| Formula | System | Functional | Remark | Result |
|---|---|---|---|---|
| SiO(ads) on Ru(0001) | - | optB88-vdW//rev-vdW-DF2 | the same calculation in rev-vdW-DF2 missed its lab check | chemisorption or physisorption energy (negative if bound) -2.68 eV; formation energy E_f with respect to gaseous H₂O, SiH₄ and H₂ -1.45 eV |
| freestanding HfO₂ membrane with (011) faces and 8 cation layers, derived from the polar oIII polymorph (Pca2_1) | polar axis [001], NH₃-covered surfaces (1 NH₃/37 Å² each) | one-shot HSE06 on r²SCAN+rVV10 orbitals and geometries | not checked against measurements; includes the effect of the field from its faces' net charge; it may have no barrier to the lower form; only metastable | slab energy in excess of the bulk crystal and free NH₃ at 0 K, divided by the total area of both surfaces 1.193 J m-2; E_form from bulk monoclinic P21/c and free molecular NH₃ at 0 K 417.6 meV per cation |
| free-standing (112)-oriented anatase TiO₂ film (I41/amd, 8 cation layers thick) | no adsorbates | r²SCAN+rVV10 | this method missed its lab check | interlayer relaxation between cation layers 1 and 2 relative to the bulk (numbered from the surface, averaged over both faces) -2.0 %; interlayer relaxation between cation layers 2 and 3 relative to the bulk (numbered from the surface, averaged over both faces) -0.3 %; interlayer relaxation between cation layers 3 and 4 relative to the bulk (numbered from the surface, averaged over both faces) -0.3 %; interlayer relaxation between cation layers 4 and 5 relative to the bulk (numbered from the surface, averaged over both faces) -0.2 % |
| In₂O₃ (amorphous) | O atom (of a hydroxyl; neighbours In at 2.18 Å (which has 5 O), In at 2.20 Å (6 O), In at 2.25 Å (5 O); H at 0.972 Å; 0.97 Å from the defect) at interstitial H (charge +1; as a hydroxyl; nearest metals In at 2.6 Å, In at 2.6 Å, In at 2.7 Å, In at 3.1 Å and In at 3.3 Å), broadening of 1 eV, energy axis shifted so the ZnO peak matches experiment | r²SCAN with half a core hole | such values missed their lab check; a learned potential made the glass | O K-edge absorption onset at a cross section of 0.25 Mb 533.97 eV; spectral centroid E_c of the oxygen K-edge absorption in the range 528 to 548 eV 539.91 eV; O K-edge XAS peak position (1st of 2 peaks) 539.0 eV; O K-edge absorption peak energy (2nd of 2 peaks) 546.2 eV |
| H/Ge(110) at a coverage of one H on every top-layer Ge atom | etch step (*Ge)(*GeH)2GeH + HCl(g) → (*Ge)(*GeH)GeHCl + *GeH2 (HCl breaking the Ge-Ge chain bond), 1.36 nm² supercell | transition-state theory on HSE06-D3(BJ)//r²SCAN+rVV10 with a ωB97M-V cluster correction | r2SCAN+rVV10 missed its lab check on barriers | log10 of the reaction rate per free site in s⁻¹ from the gas phase at 1 Torr and 25 °C -30.4; log10 of the reaction rate per free site in s⁻¹ from the gas phase at 1 Torr and 250 °C -15.8; log10 of the reaction rate per free site in s⁻¹ from the gas phase at 1 Torr and 600 °C -7.9; log₁₀ of the surface reaction rate constant k (s⁻¹) from the adsorbed state at 25 °C -23.4 |
| oxygen-vacancy–hydrogen complex near the interface of an amorphous Al₂O₃ film on amorphous InGaZnO₄ | in the amorphous Al₂O₃, 1.2 Å away from interface 1 | DFT-r2SCAN | one site in one model; the passivant doesn't stay bonded at the defect; this method missed its lab check | O–H separation at charge state +3 0.969 Å; harmonic O-H stretch wavenumber, charge state +3 3696 cm^-1; anharmonic O–H stretching frequency, charge state +3 3517 cm^-1; harmonic O–D stretching frequency, charge state +3 2691 cm^-1; anharmonic stretch wavenumber of the O-D bond, charge +3 2595 cm^-1 |
| reaction Mo(acac)3(g) + 0.4688 AlH3(N(CH3)3)(g) → Mo(s) + 0.4688 AlH3(g) + 51/16 CH2CCHCCH(g) + 0.4688 HCN(g) + 6 H2O(g) | acac: acetylacetonate | r²SCAN+rVV10//rev-vdW-DF2 | this method missed its lab check, putting depositions too far uphill | ΔE_el for the reaction 16.83 eV; ΔG_rxn (200 °C, each gas at 1 bar) 8.95 eV; ΔG_rxn (300 °C, each gas at 1 bar) 7.47 eV; ΔG_rxn (400 °C, each gas at 1 bar) 5.99 eV |
| the aqueous oxidation of the Si-H bond of Si(OH)3-H by H2O2 | 3 further explicit waters, etchant at 1 mol/L, multistep oxidation | ωB97M-V/SMD//B3LYP-D4 | this method missed its lab check | electronic energy change on forming the reactant complex from the isolated reactants -44.8 kJ/mol; ΔE_elec of TS1 (Si–O formation, H transfer) vs. separated reactants 19.7 kJ/mol; E_el(adduct intermediate) − E_el(separated reactants) 11.2 kJ/mol; electronic energy of the second transition state relative to the separated reactants (H-O forms, Si-H breaks, O-O breaks and H transfer) 67.3 kJ/mol; product complex (PC) electronic energy relative to infinitely separated reactants -494.4 kJ/mol |
| cubic-derived (Fm-3m) ZrO₂ (100) film with 4 layers of metal ions and vacuum on both sides | no adsorbates | r²SCAN+rVV10 | not checked against measurements; the film left that phase as it relaxed, and what it became depends on the search | cation-plane spacing d(1–2), numbered from the outermost plane, mean of top and bottom 2.652 Å; cation-plane spacing d(2–3), numbered from the outermost plane, mean of top and bottom 2.642 Å |
| amorphous InGaZnO4 | O atom (bonded to 1 In, 2 Ga and 1 Zn; 3.80 Å from the defect) at interstitial H (charge +1; as a hydroxyl; nearest metals Zn at 2.2 Å, In at 2.5 Å, In at 2.6 Å, Ga at 2.6 Å and In at 2.7 Å) | LAK on r²SCAN geometries | such values missed their lab check; a learned potential made the glass | ¹⁷O NMR quadrupolar coupling parameter C_Q 3.57 MHz |
| indium zinc oxide (amorphous, 1 In per 3 Zn) | O atom (of a hydroxyl; neighbours Zn at 2.09 Å (which has 4 O), In at 2.24 Å (6 O), In at 2.26 Å (6 O); H at 0.976 Å; 0.98 Å from the defect) at interstitial H (charge -1; as a hydroxyl; nearest metals Zn at 2.2 Å, Zn at 2.3 Å, In at 2.5 Å, In at 2.6 Å and In at 2.6 Å) | LAK ΔSCF on r²SCAN geometries | a learned potential made the glass; it may ionize in a larger cell; metals trap two of the electrons, and in HSE06 such forms are almost never as stable as charge +1; includes a lasting rearrangement of the glass; without the cell's charged background, about 0.2 eV higher per unit of positive charge | O 1s chemical shift in binding energy, referenced to the average of all O sites in the defect-free film 1.01 eV |
| 4H-SiC | oxygen–nitrogen complex (Oᵢ–N_C), 4H polytype, charge -1, Cs symmetry, local vibrational mode: the highest of 2 found about its light atoms | DFT-r2SCAN | further local modes may be missing | mode kinetic energy fraction on the defect O 0.52; squared amplitude of the normalized mass-weighted eigenvector on a nearby C atom (larger value of 2 such atoms) 0.16; normalised kinetic energy distribution (KED) weight of the C atom contributing less to the mode out of 2 nearby 0.15; kinetic energy fraction of the mode localized on the larger contributor of the 2 Si neighbors at 1.68 Å from the defect O 0.04; kinetic energy fraction of the mode localized on the smaller contributor of the 2 Si neighbors at 1.68 Å from the defect O 0.03; angle between the c axis and the displacement of the defect O atom 90 degrees |